ZnO (P63mc) with Ge on 6.25% of the Zn sites (2.6×10²¹ cm⁻³), periodic array of neutral dopants, at the undoped r2SCAN lattice, no spin-orbit coupling by r2SCAN meta-GGA (remark: not checked against measurements) -> shift of the valence band edge on doping (aligned at the host's cores) 0.144 eV, spectral weight kept by the valence band edge 63 %, share of the valence band edge on Ge 0.0 %
nitrogen substituting for oxygen in amorphous indium gallium zinc oxide (In:Ga:Zn = 2:2:1), O site, original bond lengths 1.79 Å (Ga), 2.10 Å (In), 2.12 Å (In) by HISS (remark: a learned potential made the glass; not checked against measurements, and a related check on crystals missed; one site in one model) -> transition level below conduction band (+1/-1) 1.59 eV, transition level above valence band (+1/-1) 2.06 eV
the reaction CHOH* → CH* + OH* on Ir(211) by RPBE//rev-vdW-DF2 -> activation barrier from the adsorbed reactant 1.06 eV
the aqueous conversion of C6H8O7 (singlet, protonated at alcohol O and carboxyl O ×3) to C6H8O7 (singlet, closed by a hydrogen bond from an acidic OH to another of its oxygens, protonated at alcohol O and carboxyl O ×3), ligand, in any protonation state: citrate by LC-ωPBE-D3(BJ)/SMD//B3LYP-D4 with no outer waters (remark: not checked against measurements) -> standard Gibbs energy change at 25 °C 2.2 kJ/mol
dissociation of adsorbed SiH$_2$Cl$_2$ into adsorbed SiHCl$_2$ and H on Ni(111) by harmonic transition-state theory on optB88-vdW//rev-vdW-DF2 (remark: the same calculation in rev-vdW-DF2 missed its lab check on barriers; it probably has a faster way to split; no saddle, as the path falls straight to the products; a reactant or product has no intact minimum) -> log10 of the backward rate constant in s⁻¹ (300 °C, per site at unit coverages) 9.6
gas-phase reaction Co(acac)(CO)2 + H2 → CoH(CO)2 + Hacac, acac: acetylacetonato by ωB97M-V//PBE0-D3(BJ) (remark: not checked against measurements; a ground state's spin is unsure) -> reaction enthalpy at 298 K 164.3 kJ/mol, Gibbs energy of reaction at 298 K and 1 bar 142 kJ/mol, Gibbs energy of reaction at 500 K and 1 bar 125 kJ/mol, Gibbs energy of reaction at 700 K and 1 bar 109 kJ/mol
dissociation of adsorbed CNH into adsorbed CN and H on Rh(111) by rev-vdW-DF2 (remark: this method missed its lab check) -> activation barrier from the adsorbed reactant 1.08 eV
non-crystalline HfO$_2$ layer over a non-crystalline InGaZn$_4$O$_7$ underlayer, mean line of the regular O atoms inside the amorphous InGaZn4O7 in a stack by PBEsol on HSE06 geometries (remark: one small model of the interface) -> standard deviation over atoms of the initial-state O 1s shift 0.29 eV
P42/nmc tetragonal ZrO$_2$ containing 6.25% barium and 6.25% molybdenum on the metal sites, zero stress, one Zr$_{28}$Ba$_2$Mo$_2$O$_{64}$ special quasirandom structure (SQS) by DFT-LDA (remark: not checked against measurements) -> shortest edge of the pseudocubic cell 5.082 Å, middle edge of the pseudocubic cell 5.119 Å, longest edge of the pseudocubic cell 5.167 Å
the gas-phase dissociative ionization e⁻ + Ta(NtBu)(NEtMe)2 → Ta(NtBu)(NEtMe) + NEtMe⁺ (rearranged) + 2 e⁻ by PBE0-D3(BJ)//ωB97X-D3(BJ) (remark: not checked against measurements) -> thermochemical threshold energy at 0 K 9.19 eV
second TS of Si-N bond scission by the HF$_2$⁻ ion in aqueous solution (Si(NH$_2$)$_2$F-NHSiH$_3$ cluster model of silicon nitride), 1 further explicit water, etchant at 1 mol/L, associative path; at this point: 2 H transfers by B3LYP-D4/C-PCM -> Si-N distance (bond to the leaving group) 1.745 Å, magnitude of the imaginary frequency 937 cm-1
Ga-As bond breaking by HCl(aq) in GaAs modeled as a GaCl$_2$(H$_2$O)-AsH$_2$ cluster, pathway with the new ligand coordinating to the metal first, 3 additional explicit waters, preformed etchant complex at 1 mol/L by r2SCAN-D4/SMD//B3LYP-D4 (remark: this method missed its lab check; in ωB97M-V/SMD it lies below a neighboring minimum, so is no barrier from that side; includes the metal's uptake of water; the metal may hold too few waters) -> Gibbs energy of the third transition state relative to the separated reactants (Ga-As breaks, 25 °C) 4.6 kJ/mol